Simulation summary

FeCrO2Br2 [Pmm2] | r2SCAN+U+rVV10 | E_f -1.46 eV atom⁻¹
K3CoO3 [P6_3/m] | r2SCAN+U | E_f -1.46 eV atom⁻¹
Mg3Pd2Al7 [R-3m] | DFT (r2SCAN) | E_f -0.30 eV atom⁻¹
La2PtZn [Amm2] | DFT (r2SCAN) | E_f -0.78 eV atom⁻¹
ZrTi2PtN [P4/mmm] | DFT (r2SCAN) | E_f -1.29 eV atom⁻¹
Mg2Pd8Pt3 [P-1] | DFT (r2SCAN) | E_f -0.33 eV atom⁻¹
Pd13Tl9 [P-3m1] | DFT (r2SCAN) | E_f -0.25 eV atom⁻¹
TiTaGaC [P6_3mc] | DFT (r2SCAN) | E_f -0.77 eV atom⁻¹
FrVBr3 [P6_3/mmc] | r2SCAN+U+rVV10 | E_f -1.60 eV atom⁻¹
BaSrZn2 [P4/mmm] | DFT (r2SCAN) | E_f -0.15 eV atom⁻¹
BiRuSe [P21/c] | DFT (r2SCAN) | E_f -0.30 eV atom⁻¹
FePd6Ag [P4/mmm] | DFT (r2SCAN) | E_f -0.10 eV atom⁻¹
(NH4)4P2O7 [C2/c] | r2SCAN+rVV10 | E_f -1.09 eV atom⁻¹
LaNi5Cu7 [Imm2] | DFT (r2SCAN) | E_f -0.07 eV atom⁻¹
C9H17Cl4N3O5Pt [P-1] | r2SCAN+rVV10 | E_f -0.44 eV atom⁻¹
Zr4PdGe [P4/mcc] | DFT (r2SCAN) | E_f -0.61 eV atom⁻¹
gadolinium chloride (GdCl3) [Cmcm] | r2SCAN+rVV10 | E_f -2.69 eV atom⁻¹ [experimental value: GdCl3 (P63/m): formation enthalpy -245 kcal/mol (298 K)]
La6In2Ge [P-62m] | DFT (r2SCAN) | E_f -0.58 eV atom⁻¹
AlSn4 [P2/c] | DFT (r2SCAN) | E_f 0.20 eV atom⁻¹
Cs2K(CO3)2 [C2/m] | DFT (r2SCAN) | E_f -1.74 eV atom⁻¹
Sc3CoRuGa4 [P-6] | DFT (r2SCAN) | E_f -0.62 eV atom⁻¹
CH5NTeZn [Pbca] | r2SCAN+rVV10 | E_f -0.32 eV atom⁻¹
BaCeNiS3 [Cmcm] | DFT (r2SCAN) | E_f -1.91 eV atom⁻¹
TiNb2Pd [P4mm] | DFT (r2SCAN) | E_f -0.22 eV atom⁻¹
Mg6GaBi [Amm2] | DFT (r2SCAN) | E_f -0.04 eV atom⁻¹
potassium borohydride (KBH4) [P4_2/nmc] | DFT (r2SCAN) | E_f -0.46 eV atom⁻¹ [experimental value: KBH4 (Fm-3m): formation enthalpy -227.4 kJ/mol, or -0.3928 eV/atom (298 K)]
LiTlZnTe2 [C2/m] | r2SCAN+rVV10 | E_f -0.63 eV atom⁻¹
Cs2Mg3S4 [Ibam] | r2SCAN+rVV10 | E_f -1.64 eV atom⁻¹
PbFeCl5 [C2/c] | r2SCAN+U+rVV10 | E_f -1.09 eV atom⁻¹
Tl4SrBr6 [R-3c] | r2SCAN+rVV10 | E_f -1.31 eV atom⁻¹
CaLa2Cu2O6 [I4/mmm] | DFT (r2SCAN) | E_f -2.55 eV atom⁻¹
Y2ScNi [Imm2] | DFT (r2SCAN) | E_f -0.14 eV atom⁻¹